DFT results

Crystal, Space group, Functional, Result
RbGdZnSe3, "Cmcm, #63", r²SCAN+rVV10, hull distance 0.0 meV/atom; cohesive energy per atom 4.10 eV atom⁻¹; D_calc 5.31 g cm⁻³
Mg8Pt2Cu, C2/m, r²SCAN, Fermi-level density of states g(E_F) in the presence of SOC 0.35 per eV per atom; atomization energy per atom with SOC 2.95 eV atom⁻¹